Computed values

Formula; Space group; Theory; Result
Co2 Ti2 Y1; Fmmm; DFT-PBEsol; "a-axis lattice constant 5.784 Å; length of lattice vector b 5.791 Å; lattice constant c 9.741 Å; crystal density 6.158 g/cm^3; average nearest-neighbor distance ⟨dNN⟩ 2.495 Å; mean Y–neighbor distance (16 nearest neighbors) 3.143 Å"
Nb2 Ni1 Si2; Immm; DFT-r2SCAN; "a-axis lattice constant 3.627 Å; length of lattice vector b 5.038 Å; lattice constant c 7.734 Å; crystal density 7.066 g/cm^3; average nearest-neighbor distance ⟨dNN⟩ 2.415 Å"